Computed values

Q: What does scalar-relativistic ωB97M-V give for a neutral Se atom interacting with a neutral Os atom in vacuum (lowest electronic state found, relative to the separate atoms) (remark: not checked against measurements)?
A: The two-body interaction energy at 0.8 Å separation is 527.5 eV, the two-body interaction energy at 0.9 Å separation is 324.2 eV and the two-body interaction energy at 1 Å separation is 202.6 eV.

Task: estimate the r²SCAN+rVV10 result for the reaction O-H* + MoOCl4 → O-MoOCl3* + HCl at a full inhibitor layer of bis(dimethylamino)dimethylsilane (bound by SiMe2(NMe2)2 + H* → SiC4H12N* + C2H7N; 2.1 per nm²), less one molecule per cell, on amorphous SiO2 film surface with an areal OH density of 4.1/nm² (1.45 nm² cell) (remark: one patch of a glass that a learned potential made; the reference layer relaxed to a lower form; the slab has a lower form).
Answer: Bader charge of the reacting O atom at the transition state -1.43 e, Bader charge of the reacting H atom at the transition state 0.50 e, Bader charge of the reacting Mo atom at the transition state 2.38 e and Bader charge of the reacting Cl atom at the transition state -0.57 e

Task: estimate the r²SCAN+rVV10 on rev-vdW-DF2 geometries result for an ordered monolayer of the phosphonic acid C12H27O3P (R-PO(OH)2 → RPO3* + H2, R = dodecyl) on bare Mo(110) (3.58 molecules per nm², 1 per cell) (remark: not checked against measurements).
Answer: ΔE_rxn per molecule (vs uncoated surface + gas, negative if favourable) -4.47 eV and bare-substrate work function 4.76 eV

Q: What does ωB97M-V//ωB97X-D3(BJ) give for the gas-phase dissociation SnH2(NHMe2)⁻ (in loosely held pieces) → SnH2⁻ + HNMe2 (remark: not checked against measurements)?
A: The 0 K dissociation energy is 0.30 eV.

Task: estimate the PBE0-D3(BJ)/SMD//B3LYP-D4 result for Si–N bond cleavage by F⁻ in the silicon nitride cluster model Si(OH)3-NH2 in aqueous solution (1 further explicit water, etchant at 1 mol/L, associative path) (remark: this method missed its lab check; with so few waters the separated reactants lie too high, so the etchant seems too reactive; ωB97M-V's Si-N barriers are far below those from measured etch rates).
Answer: Δ‡G at 25 °C (greatest increase from the reactants or any preceding local minimum) 27.7 kJ mol⁻¹ and log10(k_Eyring/s⁻¹) per bond at 25 °C with 1 mol/L etchant 7.9

Q: What does RPBE//rev-vdW-DF2 give for RhF3(ads) → RhF2(ads) + F(ads) on the Rh(111) surface (remark: the saddle is mainly another motion than the bond's breaking)?
A: The activation energy from the adsorbed reactant is 0.57 eV.

Task: estimate the r²SCAN+rVV10 result for an unsupported (111) nanosheet comprising 5 cationic layers of m-HfO2 (P21/c) (with 4 × (O replaced by NH) on each face per 49 Å² cell) (remark: not checked against measurements).
Answer: deviation of the cation interplanar spacing d_1,2 from its bulk value (planes indexed from the surface, averaged over the two film surfaces) -1.4 % and deviation of the cation interplanar spacing d_2,3 from its bulk value (planes indexed from the surface, averaged over the two film surfaces) 0.0 %

Q: What does r2SCAN meta-GGA give for Mn solute at the Σ7(21-30)[0001] STGB in hcp Ru (most stable site, one solute atom per 0.61 nm²)?
A: The solute-to-nearest-Ru distance for the Mn solute is 2.66 angstrom, the Bader charge of the Mn solute is 0.82 e, the magnetic moment of the Mn solute (Hirshfeld) is 3.91 μB and the V_Voronoi of the Mn solute is 17.0 Å³.

Q: What does DFT (PBEsol) give for F_C in a stack of (001)-oriented m-HfO2 between (001)-oriented Ti3AlC electrodes (2.1 Å inside the electrode from interface 1, at a site bonded to 6 Ti, 7.5×10¹³ per cm²) (remark: one site in one model; includes a wider rearrangement of the stack; the oxide holds a little charge at the Fermi level; only its sign was checked against measurements)?
A: The change in electron barrier height, ΔΦ_B,n (positive = higher EWF) is 0.02 eV.

Q: What does r2SCAN meta-GGA give for a metal with a share of the trapped electrons at interstitial H (charge -1; with two electrons trapped on metals) in non-crystalline InGaZnO4 (remark: such values missed their lab check, which had only other elements; a learned potential made the glass; some sites may ionize in a larger cell; some sites aren't minima in HSE06; most sites include a lasting rearrangement of the glass; most sites are probably less stable than at charge +1)?
A: The ¹¹⁵In C_Q magnitude (mean of 67 In sites) is 267 MHz, the minimum magnitude of the ¹¹⁵In quadrupolar coupling constant C_Q over 67 In sites is 126 MHz, the ¹¹⁵In C_Q magnitude (max. of 67 In sites) is 476 MHz, the 1σ dispersion in the magnitude of C_Q (e²qQ/h) for ¹¹⁵In over 67 indium sites is 83 MHz, the unsigned ¹¹⁵In QCC (C_Q), avg. of the 3 sites with In–O CN of 2 is 327 MHz and the unsigned ¹¹⁵In QCC (C_Q), avg. of the 18 sites with In–O CN of 3 is 303 MHz.

Q: What does transition-state theory on HSE06-D3(BJ)//r²SCAN+rVV10 give for the reaction [C4H9S]* + MoCl5 → Cl* + [C4H9S]MoCl4 at a full inhibitor layer of butanethiol (bound by BuSH + OH* → C4H9S* + H2O; 3.0 per nm²), less one molecule per cell, on hydroxylated monoclinic ZrO2(-111) facet bearing 4.5 bridging OH groups per square nanometer (1.33 nm² cell, gas at 10 Pa) (remark: not checked against measurements; no saddle was found; the products lie above the transition state; with estimated vibrations)?
A: The decadic logarithm of the reaction probability per incident molecule at 400 °C is 0.0.

Task: estimate the RPBE ΔSCF on r²SCAN+rVV10 geometries result for a Si atom (bonded to 4 Cl) of intact adsorbed SiCl4 on (2×2)-O_fcc/Ir(111) at θ_O = 0.25 (coverage 0.98 per nm²) (remark: not checked against measurements; at best metastable, as a reacted form is lower).
Answer: ΔBE(Si 2p3/2) vs. Si bonded to 4 Cl in gas-phase SiCl4, after adding the work function Φ of the adsorbate-free surface -1.41 eV

Task: estimate the HSE06 ΔSCF result for an O atom (bonded to 2 Si at 1.62 Å with an angle of 123°; 5.8 Å into the amorphous SiO2 from the interface) in a stack of a-SiO2/a-InGaZnO4 stack (remark: atoms' shifts narrowly missed their lab check; one small model of the interface; includes this model's interface dipole).
Answer: oxygen 1s binding energy minus its average over the interior of the amorphous InGaZnO4 layer 1.53 eV

Task: estimate the B3LYP-D4/C-PCM result for the first transition state in the aqueous cleavage of the Si-O bond of SiH3-OH by HF with H3O⁺ (3 further explicit waters, etchant at 1 mol/L, its parts already together, associative path; at this point: Si-F forms and 3 H transfers).
Answer: length of the Si–O bond to the leaving group 1.760 angstrom, magnitude of the imaginary frequency ν‡ 240 cm⁻¹, incipient Si–F bond length 2.185 angstrom and ∠(incoming group···central atom–leaving group) 176 degrees

Q: What does rev-vdW-DF2 give for SiClF on Si-precovered (17.6 nm⁻²), Si-terminated C54-TiSi2(111) (1.36 nm² cell) (remark: the surface itself rearranges; the layer rearranges into a lower form than its reference; the layer has a lower arrangement that the search missed; the search may have missed a lower arrangement of the layer)?
A: The shortest adsorbate-surface Si-Si bond length is 2.38 angstrom, the intra-adsorbate F–Si bond length is 1.62 angstrom and the intra-adsorbate Si–Cl bond length is 2.08 angstrom.

Experiment gives TiAl3 (γ, I4/mmm) a formation enthalpy of -142.3 kJ/mol, or -0.3687 eV/atom.
Task: estimate the RPBE on r²SCAN geometries result for TiAl3 (I4/mmm).
Answer: enthalpy of formation -0.39 eV per atom

Q: What does ωB97M-V/SMD//B3LYP-D4 give for the aqueous cleavage of the Sn-O bond of Sn(OH)3-OZn(OH)(H2O)2 (a cluster model of an oxide of In, Ga, Zn or Sn, such as IGZO or ITO) by H3PO4 (3 further explicit waters, etchant at 1 mol/L, a path on which the metal first binds the new group) (remark: this method missed its lab check; includes the metal's uptake of water; the metal may hold too few waters; forms with a further bridge, which can be much lower, were left out)?
A: The ΔE_el(separated reactants → reactant complex) is -192.1 kJ mol⁻¹, the electronic energy ΔE of intermediate 1 (bond unbroken, new ligand other than H₂O on the metal centre) with respect to the free reactants is -222.3 kJ mol⁻¹, the ΔE(TS2, H transfer) relative to separated reactants is -189.0 kJ mol⁻¹, the electronic energy of IM2 (uncleaved, with a new non-water group attached to the metal) relative to the sum of the isolated reactant energies is -187.8 kJ mol⁻¹, the ΔE(TS3, Sn–O cleavage) relative to isolated reactants is -178.5 kJ mol⁻¹ and the ΔE_el(separated reactants → product complex) is -189.8 kJ mol⁻¹.

Q: What does HSE06 hybrid DFT give for an interstitial Ru atom in B3 aluminum phosphide (remark: a lower state may be missing; less sure for a partly filled d or f shell; a charge may not be stable; this method missed its lab check)?
A: The (2-/0) thermodynamic transition level above the valence band edge is 2.17 eV and the (2-/0) thermodynamic transition level below the conduction band edge is 0.11 eV.

Q: What does r²SCAN ΔSCF on r²SCAN+rVV10 geometries give for a surface Cu atom (bonded to 9 Cu, and to C of the adsorbate; 0.1 Å above the adsorbate-free surface's top heavy atom; one of 3 alike) beside intact adsorbed benzaldehyde on bare Cu(111) (coverage 1.14 per nm²) (remark: its lab check passed, but had no case like this)?
A: The copper 2p3/2 electron binding energy below the Fermi level after calibration against a single experimental peak is 932.89 eV, the binding energy offset of the copper 2p3/2 photoemission peak from the substrate's own peak is 0.09 eV, the initial-state contribution to the Cu 2p3/2 core-level shift relative to the substrate peak is 0.07 eV and the final-state contribution to the Cu 2p3/2 core-level shift relative to the substrate peak is 0.02 eV.

Q: What does HSE06 (partly with r²SCAN force constants) + T-matrix and Boltzmann transport give for a Zr dopant on a Si site in 3C-silicon carbide (F-43m) (neutral, 1e20 defects/cm³) (remark: the same calculation in r2SCAN missed its lab check; from a small supercell, whose images affect the defect strongly)?
A: The average phonon-defect relaxation rate 1/τ at 2 THz, force-constant change only is 0.28 ns⁻¹, the average phonon-defect relaxation rate 1/τ at 3 THz, force-constant change only is 1.6 ns⁻¹, the average phonon-defect relaxation rate 1/τ at 4 THz, force-constant change only is 6.5 ns⁻¹, the average phonon-defect relaxation rate 1/τ at 6 THz, force-constant change only is 92 ns⁻¹, the average phonon-defect relaxation rate 1/τ at 8 THz, force-constant change only is 150 ns⁻¹ and the average phonon-defect relaxation rate 1/τ at 12 THz, force-constant change only is 32 ns⁻¹.

Task: estimate the r²SCAN + Landauer transport result for B substituting for Si at the Σ11 (113)[1-10] symmetric tilt grain boundary in fluorite CoSi2 (2.13 solute atoms per nm²) (remark: this method missed its lab check on pure metals' clean boundaries; may not be converged).
Answer: solute-induced increase in specific grain boundary resistance -0.32 fΩ m², RA 1.67 fΩ m², mean electron reflection probability 57.2 % and Landauer G/A 0.3433 ×10¹⁵ S/m²

Task: estimate the r²SCAN-D4//ωB97X-D3(BJ) result for the gas-phase dissociative ionization e⁻ + GaH(OMe) → Ga(OMe) + H⁺ + 2 e⁻ (remark: not checked against measurements).
Answer: E_th (thermochemical, 0 K) 14.80 eV

Q: What does rev-vdW-DF2//r²SCAN+rVV10 give for the reaction Ga* + 3 HCl(g) + PMe3(g) → Ga vacancy holding 3 H + GaCl3(PMe3)(g) at a top Ga atom (originally bonded to 3 O) on clean β-Ga2O3(010) surface (1.37 nm² cell) (remark: not checked against measurements; the surface is metastable, as it has a lower form)?
A: The overall reaction energy, normalised to the number of atoms removed is -5.21 eV.

Q: What does DFT-LDA give for wz-Al0.67Sc0.33N with a cation-site B concentration of 16.7% ((0001) film at 0% biaxial strain, one quasi-random Al24Sc16B8N48 cell, single domain) (remark: not checked against measurements)?
A: The elastic modulus C11 is 291 GPa, the elastic modulus C12 is 159 GPa, the elastic modulus C13 is 134 GPa, the elastic modulus C33 is 187 GPa and the elastic modulus C44 is 97 GPa.

Q: What does ωB97M-V//ωB97X-D3(BJ) give for Br atom loss on electron ionization of gaseous SO2Br2 leaving a rearranged SO2Br⁺ cation and 2 free electrons (remark: not checked against measurements)?
A: The E_th (thermochemical, 0 K) is 11.36 eV.

Q: What does PBE0-D3(BJ)/SMD//B3LYP-D4 with 12 explicit outer waters give for the aqueous equilibrium [Ga(NH3)(H2O)5]³⁺ + NH3 ⇌ [Ga(NH3)2(H2O)4]³⁺ + H2O (remark: the same calculation in ωB97M-V/SMD missed its lab check; the method's mean absolute error on like measurements is 2.2 log units)?
A: The log10 of the association constant at 25 °C is 4.6.

Task: estimate the r²SCAN+rVV10 result for one Ga atom on free-standing graphene with a 21.8° tilt boundary of pentagons and heptagons (where it lands) (remark: this method missed its lab check).
Answer: magnitude of z relative to the sheet midplane 2.20 angstrom

Task: estimate the PBE0-D3(BJ)/SMD//B3LYP-D4 result for the aqueous cleavage of the Si-N bond of Si(NHSiH3)3-NH2 (a cluster model of silicon nitride) by water (helped by H3PO4) (3 further explicit waters, etchant at 1 mol/L, associative path) (remark: this method missed its lab check; the change with temperature is unreliable; ωB97M-V's Si-N barriers are far below those from measured etch rates).
Answer: log10(k_Eyring/s⁻¹) per bond at 80 °C with 1 mol/L etchant 4.2 and log10(k_Eyring/s⁻¹) per bond at 160 °C with 1 mol/L etchant 5.8

Task: estimate the ωB97M-V//ωB97X-D3(BJ) result for the gas-phase dissociation SnCl3(acac)⁻ → SnCl3⁻ + acac (acac: acetylacetonato) (remark: not checked against measurements).
Answer: 0 K dissociation energy 1.00 eV

Task: estimate the HSE06 hybrid DFT result for Cu2ScAl (Fm-3m) (r2SCAN structure).
Answer: G/A (ballistic) across (001) 0.530 ×10¹⁵ S/m², G/A (ballistic) across (110) 0.553 ×10¹⁵ S/m² and G/A (ballistic) across (111) 0.589 ×10¹⁵ S/m²

Q: What does r²SCAN + T-matrix give for an interstitial Al atom in cubic diamond (carbon) (charge -1) (remark: not checked against measurements)?
A: The phonon-scattering resonance frequency f_res is 9.9 THz.

Task: estimate the transition-state theory on optB88-vdW//r²SCAN+rVV10 result for (cyclopentadienyl)trimethoxohafnium adsorbed on bare W(110) slab (1.13 nm² cell, gas at 10 Pa) (remark: not checked against measurements).
Answer: log₁₀ of the equilibrium fractional surface coverage of the undissociated molecule at 250 °C, reactions excluded 0.0